First-principles data

the reaction C2H4* → CH2CH* + H* on Al/Ni-terminated NiAl(110) by harmonic transition-state theory on optB88-vdW//rev-vdW-DF2 (remark: the same calculation in rev-vdW-DF2 missed its lab check on barriers) => log10(k1/s⁻¹), forward step, T = 200 °C 3.2, log10(k1/s⁻¹), forward step, T = 300 °C 4.8, log10(k1/s⁻¹), forward step, T = 400 °C 5.9, log10 kb (s⁻¹ per site, unit coverages) at 300 °C 6.5, log10 of the reaction probability per incident gas molecule at 300 °C -7.8
the reaction SiH2N(C(CH3)(NCH(CH3)2))(CH(CH3)2)* → iPr-amd* + SiH2* on Ni/Si-terminated NiSi(010) (axes b < a < c), iPr-amd: N,N'-diisopropylacetamidinate by harmonic transition-state theory on RPBE//rev-vdW-DF2 => log10(k1/s⁻¹), forward step, T = 200 °C 2.0, log10(k1/s⁻¹), forward step, T = 300 °C 3.9, log10(k1/s⁻¹), forward step, T = 400 °C 5.2, log10 kb (s⁻¹ per site, unit coverages) at 300 °C -1.4
ordered Hf₀.₅Zr₀.₅O₂ [Pc, No. 7], defect pair of tungsten on the hafnium site and a vacant zirconium site (W_{Hf}–Va_{Zr}), an ordered alloy, in its lowest form at each charge by hybrid DFT (HSE06) (remark: the supercell may bias an open shell's anisotropy; not checked against measurements) => formation energy shift per percent of tensile biaxial (001) strain, q = -4, at EF = EV -67 meV/%, formation energy change per unit tensile strain under [100] uniaxial stress, q = -4, EF at the valence band maximum 64 meV/%
clean TiN(100) versus amorphous SiO₂ with a surface OH density of 4.1 per nm², initial uptake of dicarbonyl(methylcyclopentadienyl)(nitrosyl)molybdenum after the inhibitor acetylacetone (enol) (100 Pa; a layer with a one-molecule gap in each cell wherever it stays), precursor at 10 Pa by transition-state theory on r2SCAN+rVV10 (no better than guessing on published processes) (remark: this method missed its lab check on sticking probabilities; first steps on ideal surfaces, not a film's selectivity; one patch of a glass that a learned potential made; the slab has a lower form; this approach missed its lab check on selectivity; uptake on TiN(100) is rough) => log₁₀ of the uptake selectivity ratio, TiN(100) over SiO₂, at 150 °C 7.2, log₁₀ of the uptake selectivity ratio, TiN(100) over SiO₂, at 250 °C 5.5, log₁₀ of the uptake selectivity ratio, TiN(100) over SiO₂, at 350 °C 4.3
am-InGaZnO₄, O atom (bonded to 1 In and 2 Ga; 3.90 Å from the defect) at interstitial H (charge +1; as a hydroxyl; nearest metals Ga at 2.4 Å, Zn at 2.5 Å, Zn at 2.7 Å, Zn at 2.8 Å and Ga at 3.0 Å) by DFT (r2SCAN) (remark: not checked against measurements; a learned potential made the glass; without the cell's charged background, about 0.2 eV higher per unit of positive charge; with the core hole its sign may differ) => O 1s binding energy shift in the initial-state approximation, relative to the O mean in the pristine film 0.64 eV, O 1s binding energy shift without final-state effects, relative to the same atom in the absence of the defect 0.18 eV
Ruddlesden-Popper phase Ba₃Zr₂O₇, stress-free, space group Cmcm, the ideal Ruddlesden-Popper cell's axes a ≤ b, single domain at 0 K and fixed strain by DFT (PBEsol) (remark: not checked against measurements; functionals give different space groups) => secant permittivity along b between ±1 MV/cm 51.3, induced polarisation along the b axis at 1 MV/cm 4.46 μC/cm², stored energy density ∫E dP from 0 to 1 MV/cm along b 2.20 J/cm³
wurtzite AlN [P6₃mc, No. 186], arsenic on the nitrogen site (As_{N}), charge +2, spin 1, about Cs symmetry, nucleus: As with 4 Al at 2.31 to 2.49 Å, part of the defect and with the most spin by DD-PBE0 on HSE06 geometries => arsenic-75 quadrupolar coupling constant CQ -295 MHz, spin density integrated over the atom's Voronoi cell 0.966 electrons
Al₇BN₈ [Cm, No. 8], oxygen at an interstitial site (Oᵢ), an ordered alloy by hybrid DFT (HSE06) (remark: the guest may have taken a host atom's site) => O–Al nearest-neighbour bond length for charge +2 1.77 angstrom, O–Al nearest-neighbour bond length for charge +1 1.79 angstrom, O–Al nearest-neighbour bond length for charge 0 1.80 angstrom
amorphous HfO2 with 6.7 OH per nm², tetrakis(dimethylamido)hafnium adsorbed on a full inhibitor layer of methoxytrimethylsilane (bound by SiMe3(OMe) + H* → SiC3H9* + CH4O; 2.5 per nm²), 1.19 nm² cell by transition-state theory on optB88-vdW//r2SCAN+rVV10 (remark: not checked against measurements; one patch of a glass that a learned potential made; with estimated vibrations) => Arrhenius E_des for intact molecular desorption at 250 °C 1.05 eV, log10 of the rate coefficient for molecular desorption in s⁻¹ at 150 °C 6.5, log10 of the rate coefficient for molecular desorption in s⁻¹ at 250 °C 9.0, log10 of the rate coefficient for molecular desorption in s⁻¹ at 350 °C 10.6
reaction Ir(cod)(Cp)* → Ir(cyclo[CCH2CH2CHCHCH2CH2CH])(Cp)* + H* on Ir(211), cod: 1,5-cyclooctadiene by harmonic transition-state theory on optB88-vdW//rev-vdW-DF2 (remark: the same calculation in rev-vdW-DF2 missed its lab check on barriers) => log10(k1/s⁻¹), forward step, T = 200 °C 9.2, log10(k1/s⁻¹), forward step, T = 300 °C 9.8, log10(k1/s⁻¹), forward step, T = 400 °C 10.2, log10 kb (s⁻¹ per site, unit coverages) at 300 °C -16.4, log10 of the reaction probability per incident gas molecule at 300 °C 0.0
gas-phase reaction IrCl(CO)3 → Ir(CO)3 + Cl by RPBE//PBE0-D3(BJ) (remark: not checked against measurements) => 298 K enthalpy of reaction 342.6 kJ mol⁻¹
ScAl₃ [Pm3̄m, No. 221], 1/2[11̄0](111) slip, between atomic planes 2.38 Å apart, under 2% compressive biaxial strain in the plane by PBEsol on r2SCAN geometries (remark: not checked against measurements) => unstable stacking-fault energy, relaxed only along the normal 978 mJ/m², generalised stacking fault energy at complete slip, with relaxation restricted to the normal direction 564 mJ/m²